Computed values

r²SCAN gives La2Rh4Ge3Si in P-4m2 (remark: metallic, and in good metals electrons carry most of the heat) a Pugh's ductility index (B/G) of 2.90, a speed of longitudinal sound waves of 4.95 km/s, a speed of sound (transverse waves) of 2.41 km/s, an average elastic wave velocity vm of 2.70 km/s, a Debye temperature θD of 305 K and a minimum lattice thermal conductivity of 0.78 W/mK.
r²SCAN gives Y₂RuB₁₀ in Pbam (remark: metallic, and in good metals electrons carry most of the heat) a Pugh's ductility index (B/G) of 1.69, a speed of longitudinal sound waves of 8.34 km/s, a speed of sound (transverse waves) of 4.80 km/s, an average elastic wave velocity vm of 5.33 km/s, a Debye temperature θD of 729 K and a minimum lattice thermal conductivity of 2.1 W/mK.
r²SCAN predicts that Ta₄W₃ in I4/mmm (remark: metallic, and in good metals electrons carry most of the heat) has a Pugh's ductility index (B/G) of 3.20, a speed of longitudinal sound waves of 4.40 km/s, a speed of sound (transverse waves) of 2.07 km/s, an average elastic wave velocity vm of 2.33 km/s, a Debye temperature θD of 269 K and a minimum lattice thermal conductivity of 0.72 W/mK.
r2SCAN+rVV10 gives Ba₂MgAl₂Sb₄ in C2/m a Pugh's ductility index (B/G) of 1.77, a speed of longitudinal sound waves of 3.67 km/s, a speed of sound (transverse waves) of 2.08 km/s, an average elastic wave velocity vm of 2.32 km/s, a Debye temperature θD of 220 K and a minimum lattice thermal conductivity of 0.44 W/mK.
r²SCAN predicts that CaSc5Pd6 in Cmmm (remark: metallic, and in good metals electrons carry most of the heat) has a Pugh's ductility index (B/G) of 2.96, a speed of longitudinal sound waves of 4.73 km/s, a speed of sound (transverse waves) of 2.28 km/s, an average elastic wave velocity vm of 2.56 km/s, a Debye temperature θD of 289 K and a minimum lattice thermal conductivity of 0.74 W/mK.
r2SCAN+U+rVV10 predicts that VRe₂O₉ in Cmc2₁ has a Pugh's ductility index (B/G) of 1.49, a speed of longitudinal sound waves of 3.64 km/s, a speed of sound (transverse waves) of 2.17 km/s, an average elastic wave velocity vm of 2.40 km/s, a Debye temperature θD of 290 K and a minimum lattice thermal conductivity of 0.73 W/mK.
r2SCAN+U predicts that LaCrGeO₅ in Pbam has a Pugh's ductility index (B/G) of 2.28, a speed of longitudinal sound waves of 6.94 km/s, a speed of sound (transverse waves) of 3.65 km/s, an average elastic wave velocity vm of 4.08 km/s, a Debye temperature θD of 531 K and a minimum lattice thermal conductivity of 1.5 W/mK.
r2SCAN+rVV10 gives C₁₅H₁₄N₂O in P1̄ a Pugh's ductility index (B/G) of 2.40, a speed of longitudinal sound waves of 3.86 km/s, a speed of sound (transverse waves) of 2.00 km/s, an average elastic wave velocity vm of 2.23 km/s, a Debye temperature θD of 321 K and a minimum lattice thermal conductivity of 1.0 W/mK.